DFT results

[the study of a defect (r²SCAN+rVV10, against HSE06's band edges)] 3R-MoSe2 (space group R3m), N on Se's site: E_form (mid-gap Fermi level, growth conditions favoring the defect) = 1.16 eV, mid-gap defect formation energy minimised over sites and allowed chemical potentials = 1.16 eV
[r²SCAN, with faces that a learned potential relaxed and DFT didn't] Al2IrO6 (space group P321): energy of formation of a 5 nm nanocrystal based on surface slabs optimised with an ML potential instead of DFT = -1.981 eV per atom